{"formula": "Sn₃O₄F₄", "sg": "P2₁/c, #14", "xc": "r²SCAN+rVV10", "formation energy [eV/atom]": -2.2}
{"formula": "Pd₄Sb", "sg": "R-3m, #166", "xc": "r2SCAN", "formation energy [eV/atom]": -0.3}
{"formula": "Sc₂HfN₃(001) slab", "sg": "Immm, #71", "xc": "r2SCAN", "WF [eV]": 2.0}
{"formula": "Zr₂TiN₄", "sg": "Pnma, #62", "xc": "HSE06", "net spin moment [μ_B/atom]": 0.0}
{"formula": "IrB", "sg": "Cmcm, #63", "xc": "r2SCAN", "net spin moment [μ_B/atom]": 0.0}
{"formula": "BaHgSe", "sg": "P6₃/mmc, #194", "xc": "r²SCAN+rVV10", "modulus of elasticity in shear [GPa]": 19, "Young's modulus of elasticity [GPa]": 50}
{"formula": "ScSeS", "sg": "C2/m", "xc": "r2SCAN", "modulus of elasticity in shear [GPa]": 34, "Young's modulus of elasticity [GPa]": 89}
{"formula": "LiCaAs", "sg": "P-62m, #189", "xc": "r²SCAN+rVV10", "bulk elastic modulus [GPa]": 49}
{"formula": "Ti(PO₃NH₃)(PO₄)", "sg": "P3, #143", "xc": "HSE06", "computed smallest direct gap [eV]": 4.90}
{"formula": "CaYCo2Al4", "sg": "P21/m", "xc": "r2SCAN", "formation energy [eV/atom]": -0.4}
{"formula": "Cd(NH₃)F₂·H₂O", "sg": "Cm, #8", "xc": "r²SCAN+D4", "net spin moment [μ_B/atom]": 0.0}
{"formula": "(COTe)(CO2)7", "sg": "R3", "xc": "r2SCAN", "net spin moment [μ_B/atom]": 0.0}
{"formula": "Ti₂TaMnCo₄", "sg": "P4/mmm, #123", "xc": "r2SCAN", "formation energy [eV/atom]": -0.3}
{"formula": "Ba₄As₂Br", "sg": "R-3m, #166", "xc": "r²SCAN+rVV10", "volume per atom [Å³/atom]": 44}
{"formula": "MnScHf₃N₅", "sg": "R3m, #160", "xc": "r2SCAN", "formation energy [eV/atom]": -1.7}
{"formula": "KTi₉NbGa₂₆O₅", "sg": "I4mm, #107", "xc": "r2SCAN", "formation energy [eV/atom]": -0.8}